First-principles data

alpha-iron disilicide, -1% axial strain in the [001] direction; PBEsol; lowest optical phonon at the zone centre (negative if imaginary): 229.7 cm⁻¹
Ta2Al [I4/mmm]; MACE-MPA-0 (machine-learned potential); lowest optical phonon at the zone centre (negative if imaginary): 104.1 cm⁻¹
ordered Ba0.8Sr0.2Te [R-3m]; PET-OMat-S (machine-learned potential); lowest optical phonon at the zone centre (negative if imaginary): 33.58 cm⁻¹; mean lattice thermal conductivity at 300 K: 3.957 W/(m K); lattice thermal conductivity across the c axis at 300 K: 3.965 W/(m K); lattice thermal conductivity along the c axis at 300 K: 3.940 W/(m K); mean lattice thermal conductivity at 300 K with a single isotope of each element: 4.033 W/(m K)
MnPd2Ga [Fm-3m]; HSE06; lowest optical phonon at the zone centre (negative if imaginary): 115.1 cm⁻¹
CoNi3 [R-3m], +0.8% equibiaxial strain in (0001); MACE-MPA-0 (machine-learned potential); lowest optical phonon at the zone centre (negative if imaginary): 106.5 cm⁻¹
RbAg2RhF6 [R-3], +1.6% biaxial (11-20) strain at constant perpendicular cell length; PBEsol; lowest optical phonon at the zone centre (negative if imaginary): 56.21 cm⁻¹; mean electronic relative permittivity: 3.146; long-wavelength refractive index (mean over directions): 1.774
ordered Al0.25Ga0.75P0.75As0.25 [R3m]; r2SCAN; lowest optical phonon at the zone centre (negative if imaginary): 66.97 cm⁻¹
LuZn2In [Fm-3m]; PET-OMat-S (machine-learned potential); lowest optical phonon at the zone centre (negative if imaginary): 103.9 cm⁻¹
Zn2SnSiAs4 [I-42m]; LDA; lowest optical phonon at the zone centre (negative if imaginary): 64.84 cm⁻¹
LuZr3 [P4/mmm]; HSE06; lowest optical phonon at the zone centre (negative if imaginary): 56.92 cm⁻¹
InAl2GaAs2Sb2 [Pm], +0.75% biaxial strain in the (010) plane; PBEsol; lowest optical phonon at the zone centre (negative if imaginary): 39.25 cm⁻¹
palladium monogermanide (PdGe) [P213], at 15 GPa; PET-OMAD-S (machine-learned potential); lowest optical phonon at the zone centre (negative if imaginary): 75.21 cm⁻¹
Sn3S2BrCl [Cm]; PBEsol; lowest optical phonon at the zone centre (negative if imaginary): 48.17 cm⁻¹
TiAuAl [P-62m]; PBEsol; lowest optical phonon at the zone centre (negative if imaginary): 66.58 cm⁻¹
ordered Ti0.5Zr0.5Zn [P4/mmm]; SevenNet-0 (machine-learned potential); lowest optical phonon at the zone centre (negative if imaginary): 122.8 cm⁻¹
Ba2CdWO6 [I4/m], at 6 GPa; r2SCAN+D3(BJ)-ATM; lowest optical phonon at the zone centre (negative if imaginary): 51.40 cm⁻¹; mean electronic relative permittivity: 4.484; long-wavelength refractive index (mean over directions): 2.118; birefringence (extraordinary less ordinary index): 0.008
NaHBrI [Pm]; r2SCAN; lowest optical phonon at the zone centre (negative if imaginary): 31.62 cm⁻¹; mean electronic relative permittivity: 2.900; long-wavelength refractive index (mean over directions): 1.703
ordered SnS0.5Te0.5 [R-3m], at 2 GPa; rVV10; lowest optical phonon at the zone centre (negative if imaginary): -26.92 cm⁻¹
RbYIn2F6 [R3], at 3 GPa; PBEsol; lowest optical phonon at the zone centre (negative if imaginary): 46.63 cm⁻¹
Ca3FeNb2O9 [P-3m1]; MACE-MPA-0 (machine-learned potential); lowest optical phonon at the zone centre (negative if imaginary): -173.5 cm⁻¹
LaAg2Al2 [I4/mmm], -1.5% biaxial strain in the (110) plane; r2SCAN; lowest optical phonon at the zone centre (negative if imaginary): 55.25 cm⁻¹
ordered Zn0.5Cd0.5SnP1.5As0.5 [P1], +1% equibiaxial strain in (001); MACE-MPA-0 (machine-learned potential); lowest optical phonon at the zone centre (negative if imaginary): 59.63 cm⁻¹
Na2CoSnI6 [R3]; PBEsol; lowest optical phonon at the zone centre (negative if imaginary): 38.36 cm⁻¹
Ga3AlN3As [P3m1]; PBEsol; lowest optical phonon at the zone centre (negative if imaginary): 49.20 cm⁻¹
alpha-VIr [Cmmm], +2.4% uniaxial strain along [010], other dimensions held; SG4; lowest optical phonon at the zone centre (negative if imaginary): 117.5 cm⁻¹
ordered Mg0.25Cd0.75Se [P-43m]; PBEsol; lowest optical phonon at the zone centre (negative if imaginary): 38.40 cm⁻¹; mean lattice thermal conductivity at 300 K: 5.542 W/(m K); mean lattice thermal conductivity at 300 K with a single isotope of each element: 5.630 W/(m K)
W2Pt3 [I4/mmm], in the unit cell of Cr2Pt3; PBEsol; lowest optical phonon at the zone centre (negative if imaginary): 93.17 cm⁻¹
MgSnSbBi [R3m]; r2SCAN; lowest optical phonon at the zone centre (negative if imaginary): 28.39 cm⁻¹
La2AsBi [R-3m]; HISS+SOC; lowest optical phonon at the zone centre (negative if imaginary): 91.28 cm⁻¹
ordered ZrS0.5Se0.5Te [P3m1], under uniaxial strain of +1% in the [11-20] direction, other dimensions fixed; rVV10; lowest optical phonon at the zone centre (negative if imaginary): 23.08 cm⁻¹
TiMoS2Te2 [P3m1]; vdW-DF-cx; lowest optical phonon at the zone centre (negative if imaginary): 20.50 cm⁻¹
Ba2LaZrO6 [C2/m]; r2SCAN; lowest optical phonon at the zone centre (negative if imaginary): 61.69 cm⁻¹